First-principles data

Formula; Symmetry; System; Method; Result
TaSiAs; P4/nmm; Zr_Ta defect, x_Zr = 12.5%; DFT-r2SCAN; "unit-cell edge length a 3.513 Å; cell length c 7.934 Å; mean distance between the dopant and its 9 nearest neighbours 2.738 Å; ΔV_atom/V_atom 1.419 %"
CdSnAs2; R-3m; Al substituting for Sn, 1 in 7; DFT-PBEsol; "unit-cell edge length a 3.951 Å; cell length c 19.52 Å; mean distance between the dopant and its 6 nearest neighbours 2.636 Å; ΔV_atom/V_atom -1.563 %"
MoPAs; Cm; -; DFT-PBEsol; "unit-cell edge length a 8.769 Å; length of lattice vector b 3.205 Å; cell length c 7.579 Å"
SrFeCO2; P4/mmm; Ni_Fe defect, 1-in-6 replacement; DFT-PBE; "unit-cell edge length a 4.054 Å; cell length c 3.651 Å; mean distance between the dopant and its 6 nearest neighbours 1.971 Å; ΔV_atom/V_atom 0.287 %"